{"compound": "Cd4Se3S", "space_group": "Pmn21", "system": "(230) surface", "method": "r2SCAN+rVV10", "surface energy [J/m²]": 0.5}
{"compound": "As1 In1 O3 (001)", "space_group": "#62", "method": "DFT (r2SCAN)", "surface energy [J/m²]": 0.3}
{"compound": "Sc2CoZn", "space_group": "P4/mmm", "system": "(001) surface", "method": "DFT (r2SCAN)", "surface energy [J/m²]": 1.5}
{"compound": "half-Heusler YNiBi (210)", "system": "nonmagnetic calculation", "method": "DFT (PBEsol)", "surface energy [J/m²]": 1.4}
{"compound": "Ce1 Ga6 Ni1 (112)", "space_group": "#123", "method": "DFT (r2SCAN)", "surface energy [J/m²]": 1.0}
{"compound": "ordered Cd0.2Zn0.8S (100)", "space_group": "#44", "method": "DFT (r2SCAN)", "surface energy [J/m²]": 0.5}
{"compound": "As1 Ni1 O3 (10-1)", "space_group": "#1", "method": "r2SCAN+U", "remark": "may be polar", "surface energy [J/m²]": 0.9}
{"compound": "Li2CaSiSe4", "space_group": "I-42m", "system": "(110) surface", "method": "r2SCAN+rVV10", "surface energy [J/m²]": 0.5}
{"compound": "Co1 V8 (2-1-13)", "space_group": "#148", "method": "DFT (r2SCAN)", "surface energy [J/m²]": 2.6}
{"compound": "In1 Pd2 Sr1 (10-12)", "space_group": "#194", "method": "DFT (r2SCAN)", "surface energy [J/m²]": 0.9}
{"compound": "DyTi2Ga4", "space_group": "I4/mmm", "system": "(103) surface", "method": "DFT (r2SCAN)", "surface energy [J/m²]": 1.5}
{"compound": "In1 Se2 Sm4 (131)", "space_group": "#63", "method": "r2SCAN+rVV10", "surface energy [J/m²]": 1.0}
{"compound": "Al3 Rh1 Sc3 Si2 (21-31)", "space_group": "#189", "method": "DFT (r2SCAN)", "surface energy [J/m²]": 1.7}
{"compound": "orthorhombic Fe3B (101)", "method": "DFT (r2SCAN)", "surface energy [J/m²]": 2.7}
{"compound": "F4 Mg1 Sr1 (010)", "space_group": "#36", "method": "DFT (r2SCAN)", "surface energy [J/m²]": 0.5}
{"compound": "Hf3MoZn2", "space_group": "Cmmm", "system": "(021) surface", "method": "DFT (r2SCAN)", "surface energy [J/m²]": 2.0}